{"compound": "Al3PAs2", "space_group": "P3m1", "system": "neutral P-on-Al antisite (next to 3 As and 1 P), under +1.2% of biaxial strain in the (0001) plane ({111} on the underlying cubic axes), 24-atom cell, from the pure elements", "method": "LAK", "remark": "doubtful: it includes the strain energy of another functional's geometry", "defect formation energy [eV]": 3.24}
{"compound": "NaLiTa2O6", "space_group": "R3, No. 146", "system": "neutral Li-on-Na antisite defect (Li_Na), 40-atom cell, chemical potentials of the pure elements", "method": "DFT-r2SCAN", "remark": "doubtful: it includes the strain energy of another functional's geometry", "defect formation energy [eV]": -0.05}
{"compound": "BiScSeTe2", "system": "neutral Te vacancy (V_Te) (next to 1 Bi and 2 Sc) in a sheet, 20-atom cell, chemical potentials of the pure elements", "method": "revTPSS", "remark": "doubtful: it includes the strain energy of another functional's geometry", "defect formation energy [eV]": 2.15}
{"compound": "TaNbS2Te2", "space_group": "P-6m2, No. 187", "system": "neutral Te vacancy (V_Te), 24-atom cell, chemical potentials of the pure elements", "method": "PBE+D3(BJ)", "defect formation energy [eV]": 1.94}
{"compound": "L-antimony(III) oxide fluoride", "system": "neutral F vacancy (V_F), 24-atom cell, chemical potentials of the pure elements", "method": "PBEsol+D3(BJ)", "remark": "doubtful: it includes the strain energy of another functional's geometry", "defect formation energy [eV]": 4.52}
{"compound": "GeSi3O8", "space_group": "Cmmm, No. 65", "system": "neutral Si vacancy (V_Si) (site 2 of 2), 24-atom cell, chemical potentials of the pure elements", "method": "revPBE+D3(BJ)", "remark": "doubtful: it includes the strain energy of another functional's geometry", "defect formation energy [eV]": 14.20}
{"compound": "SnPt3S4Se4", "space_group": "P2/m, No. 10", "system": "neutral Pt-on-Se antisite defect (Pt_Se) (next to 1 Pt and 2 Sn), 24-atom cell, chemical potentials of the pure elements", "method": "DFT-r2SCAN", "remark": "doubtful: it includes the strain energy of another functional's geometry", "defect formation energy [eV]": 1.29}
{"compound": "InGaAsSb", "space_group": "Pmm2", "system": "neutral As-on-Sb antisite, 32-atom cell, from the pure elements", "method": "DFT (LDA)", "remark": "doubtful: it includes the strain energy of another functional's geometry", "defect formation energy [eV]": -0.20}